DFT results

[PBE0] In3Ga2P3As2 (Imm2), (010) surface, 4.0 Å film: theoretical lowest direct band-gap energy E_dir = 2.852 eV
[DFT (PBE)] GaAl2N3 (P3m1), B incorporated on the Ga sublattice (B_Ga) (site 2 of 2), 1 in every 8 substituted: unit cell dimension a = 3.133 Å, lattice constant c = 15.16 Å, average of the 4 shortest interatomic distances from the doping site = 1.681 Å, volume change per atom = -2.452 %
[DFT (PBEsol)] Na4TlCl4Br(11-20) slab (R-3m), 4.1 Å thick film: CBM depth below vacuum = 2.11 eV
[AM05] LiSrSbS3 (P21/c), Ni incorporated on the Li sublattice (Ni_Li), 1 in every 4 substituted (remark: doubtful: it includes the strain energy of another functional's geometry): substitutional energy = 2.67 eV
[DFT (PBE)] bcc Fe(111) slab (Im-3m), 8.2 Å thick film: surface energy σ = 2.76 J m⁻²; vs measured: Fe (Im-3m): mean surface energy 1.95 J/m² (in ultra high vacuum or helium)
[rev-vdW-DF2] rucklidgeite (PbBi2Te4), free-standing 2D crystal, 2L: VBM depth below vacuum = 5.20 eV
[GFN1-xTB (tight binding)] diamond cubic Si (Fd-3m): polycrystalline longitudinal elastic wave velocity vl = 8.308 km/s, polycrystalline shear wave velocity = 4.697 km/s, elastic Debye temperature θD = 555.2 K; vs measured: longitudinal speed of sound 8.929 km/s (298 K, quasi-isotropic), transverse speed of sound 5.42 km/s (average value), Debye temperature 630 K (approximate, rounded value)
[DFT-LDA] CdCl2 (R-3m), free-standing 2D crystal, 1-layer: CBM depth below vacuum = 4.29 eV
[r2SCAN meta-GGA] CoPdSi (P-62m), Ge incorporated on the Si sublattice (Ge_Si) (next to 6 Co and 3 Pd), 1 in every 9 substituted: electronic density of states near the Fermi level (within about 0.4 eV) = 0.509 states/eV per atom, degree of spin polarisation around EF = -56.55 %, maximum site-projected spin moment = 1.151 Bohr magnetons
[DFT (PBEsol)] YTaO4 (C2/m): average bond length from Y to its 6 closest atoms = 2.256 Å
[WC] FeSb2(010) slab (Pnnm), 9.8 Å thick film: electronic density of states near the Fermi level (within about 0.2 eV) = 0.797 states/eV per atom, degree of spin polarisation around EF = -36.05 %, maximum site-projected spin moment = 1.972 Bohr magnetons
[DFT (PBEsol)] NiAl (R-3m), +1.6% biaxial strain in the (0001) plane ({111} of the parent cubic lattice): electronic density of states near the Fermi level (within about 0.4 eV) = 0.500 states/eV per atom
[PW91] WC-type TaN(11-20) slab, 8.8 Å thick film (remark: doubtful: it includes the strain energy of another functional's geometry): surface energy σ = 3.09 J m⁻²
[PET-MAD-S 1.6 (machine-learned potential)] Hf2Zr2C3N (R-3m): arithmetic mean of the Voigt and Reuss shear moduli = 155.7 GPa, Young's modulus (Voigt–Reuss–Hill average) = 377.9 GPa, elastic stiffness coefficient c11 = 423.8 GPa, elastic stiffness coefficient c12 = 114.2 GPa, elastic stiffness coefficient c13 = 124.5 GPa, elastic stiffness coefficient c33 = 402.5 GPa
[r2SCAN meta-GGA] Li2SiO3 (Cmc21), Zn incorporated on the Li sublattice (Zn_Li), 1 in every 12 substituted: theoretical largest energy gap near the Fermi level = 4.661 eV, theoretical ε(lowest unoccupied) − ε(highest occupied) = 0.000 eV
[DFT (PBEsol)] Pb2SSe (R-3m), neutral interstitial H atom (H_i), in-plane biaxial strain of +1.5%, (0001) orientation (pseudocubic {111}), 28-atom simulation cell: maximum displacement of a host atom from its unrelaxed position = 0.255 Å